Simulation summary

monoclinic Sn4Zr3Sb2 in #5 was studied in r2SCAN, where its imaginary part of the dielectric constant due to interband transitions at 3 eV equals 18 and its imaginary part of the dielectric constant due to interband transitions at 5 eV equals 14.